Computed values

monoclinic C2H10Cl2N2 (P21/c)
functional: r2SCAN+rVV10
distance to the next valence band: 0.07 eV

La2AlRhO6 (Fm-3m)
functional: r2SCAN
distance to the next valence band: 0.00 eV

AgPbAsO4 (P-1)
functional: r2SCAN
distance to the next valence band: 0.48 eV

tetragonal RbKNa2S2 (P4mm)
functional: r2SCAN+rVV10
distance to the next valence band: 0.00 eV

cubic BaF2
functional: r2SCAN
distance to the next valence band: 0.00 eV

Tl2PtTe3O12 (R-3m)
functional: r2SCAN
distance to the next valence band: 0.00 eV

monoclinic SrAg2GeSe2S2 (C2)
functional: r2SCAN
distance to the next valence band: 1.63 eV

triclinic C30H30N2O16Tm2 (P-1)
functional: r2SCAN+rVV10
distance to the next valence band: 0.01 eV

orthorhombic K3HoSi3O9 (Pmn21)
functional: r2SCAN
distance to the next valence band: 0.00 eV

Rb2YIO6 (R-3m)
functional: r2SCAN
distance to the next valence band: 0.38 eV

CaTiO3 (Cmcm)
functional: r2SCAN
distance to the next valence band: 0.14 eV

monoclinic C17H15N3O3 (Cc)
functional: r2SCAN+rVV10
distance to the next valence band: 0.00 eV

trigonal Na3TcO5 (P3121)
functional: r2SCAN
distance to the next valence band: 0.00 eV

KTlCu2Cl6 (R-3)
functional: r2SCAN+rVV10
distance to the next valence band: 0.00 eV

orthorhombic NH4Cl·NH3 (Pca21)
functional: r2SCAN+rVV10
distance to the next valence band: 0.00 eV

tetragonal Y2O2(SO4) (I-42m)
functional: r2SCAN
distance to the next valence band: 0.02 eV

orthorhombic Ca3SeS2 (Immm)
functional: r2SCAN
distance to the next valence band: 0.00 eV

rhombohedral ZrHTeBr (R3m)
functional: r2SCAN+rVV10
distance to the next valence band: 0.17 eV

rhombohedral Ba2CaZn3F12 (R-3m)
functional: r2SCAN
distance to the next valence band: 0.36 eV

C16H8F6 (C2/c)
functional: r2SCAN+rVV10
distance to the next valence band: 0.00 eV

monoclinic Cs3Tm2BiTe6 (C2/m)
functional: r2SCAN+rVV10
distance to the next valence band: 0.00 eV

K3LuAs2 (Ibam)
functional: r2SCAN+rVV10
distance to the next valence band: 0.36 eV

monoclinic Tl3BiSc2Te6 (C2/m)
functional: r2SCAN+rVV10
distance to the next valence band: 1.16 eV

rhombohedral Cs3K2AgBi2 (R-3m)
functional: r2SCAN+rVV10
distance to the next valence band: 0.00 eV